1. Mo4Re2Se8Sr [P-1], (1-10) surface plane: r²SCAN specific surface energy 0.4 J/m2